First-principles data

Ca$_{2}$CeS$_{4}$ (space group Pbam) was studied in DFT-r2SCAN, where its electron mass (along c) equals 19 m_e.
Within r2SCAN+rVV10, CsTlGeS3 (space group P-1) is found to have an electron mass (at 14° from the normal to the ac plane) of 0.76 m_e, an electron mass (at 16° from a) of 1.3 m_e and an electron mass (at 11° from the normal to the ab plane) of 2.0 m_e.
Within r2SCAN+rVV10, Br$_{6}$Pb$_{2}$Sr (space group R-3m) is found to have an electron mass (in the ab plane) of 0.36 m_e and an electron mass (along c) of 10 m_e.
CaAgAlF6 (space group P-31c) was studied in DFT-r2SCAN, where its electron mass (in the ab plane) equals 0.59 m_e and its electron mass (along c) equals 0.67 m_e.
Within r2SCAN+U, Ba$_{2}$K$_{3}$O$_{6}$W (space group P-1) is found to have an electron mass (at 13° from the normal to the ab plane) of 0.49 m_e, an electron mass (at 11° from [110]) of 0.77 m_e and an electron mass (at 7° from [1−10]) of 0.92 m_e.
BrI$_{3}$Pb$_{3}$S (space group P2$_{1}$/m) was studied in r2SCAN+rVV10, where its electron mass (at 17° from the normal to the ab plane) equals 0.34 m_e, its electron mass (along b) equals 0.46 m_e and its electron mass (at 17° from a) equals 0.96 m_e.
O$_{8}$Rb$_{3}$Te$_{2}$Tl (space group P-3m1) was studied in DFT-r2SCAN, where its electron mass (in the ab plane) equals 0.56 m_e and its electron mass (along c) equals 0.97 m_e.
Within DFT-r2SCAN, In$_{4}$MgMnS$_{8}$ (space group R3m) is found to have an electron mass (in the ab plane) of 0.18 m_e and an electron mass (along c) of 0.16 m_e.